With RPBE//rev-vdW-DF2, we obtain for the reaction Ni(EtCp)2* → Ni(cyclo[C(CHCH3)CHCHCHCH])(EtCp)* + H* on Al/Ni-terminated NiAl(110) precovered with 11.0 H per nm² (1.64 nm² cell) (remark: the reactant is unbound in this method, so this means little) a forward barrier E$_a$,fwd, referenced to the adsorbed reactant of 1.43 eV.
Calculations on the formation of 2 NH$_2$* from N$_2$H$_4$* on Ru(0001) at a precoverage of 2.9 PF$_3$ nm⁻² (1.02 nm² cell) with rev-vdW-DF2 (remark: this method missed its lab check on clean surfaces' barriers) yield a forward barrier E$_a$,fwd, referenced to the adsorbed reactant of 0.45 eV, a reverse barrier referenced to the products adsorbed separately of 1.96 eV and an E$_{TS}$(covered) − E$_{TS}$(clean), both relative to the gas phase of -0.16 eV.